At the GGA-PBE level, orthorhombic Al3YN4 (space group Cmmm) (+3% (001) biaxial strain) (remark: without LO-TO splitting) shows a highest Γ-point phonon frequency of 681 cm-1. According to PET-OMat-S (machine-learned potential), Hf2Zr2TiN5 (space group Immm) (-3% biaxial strain in the (010) plane, other dimensions held) has a ΔE vs. the undeformed cell of 44.17 meV/atom and an average in-plane stress (tensile positive) of -22.58 GPa. At the PET-OMAD-S+D3(BJ) (machine-learned potential) level, rhombohedral InBi3S3Se3 (space group R3m) shows an atomic volume of 24.4 A^3/atom. At the PET-OMat-S (machine-learned potential) level, Hf4ZrN5 (space group R-3m) shows an atomic volume of 11.8 A^3/atom.